First-principles data

HSE06 hybrid DFT predicts that the As_Si defect in Si4N2O5 glass (remark: this method missed its lab check in oxides; a learned potential made the glass; HSE06 spreads holes too much in silica; only 3 of 6 sites gave a value) has a std. dev. over sites, vertical level vs. VBM, -1 → 0 of 0.41 eV. HSE06 hybrid DFT predicts that Ru on Nb's site in amorphous Nb2O5 (remark: this method missed its lab check; a learned potential made the glass) has a std. dev. over sites, vertical level vs. VBM, +1 → 0 of 0.47 eV, a std. dev. over sites, vertical level vs. VBM, 0 → +1 of 0.37 eV, a std. dev. over sites, vertical level vs. VBM, 0 → -1 of 0.42 eV, a std. dev. over sites, vertical level vs. VBM, -1 → 0 of 0.11 eV, a std. dev. over sites, vertical level vs. VBM, -1 → -2 of 0.24 eV and a std. dev. over sites, vertical level vs. VBM, -2 → -1 of 0.30 eV. HSE06 hybrid DFT gives the W_Zr defect in Zr2Al2O7 glass (remark: this method missed its lab check; a learned potential made the glass; only 3 of 6 sites gave a value; often inside a band) a std. dev. over sites, vertical level vs. VBM, 0 → -1 of 0.15 eV. HSE06 hybrid DFT predicts that vanadium on the Si site in Si2N2O glass (remark: this method missed its lab check in oxides; a learned potential made the glass; only 2 of 6 sites gave a value) has a std. dev. over sites, vertical level vs. VBM, 0 → +1 of 0.29 eV.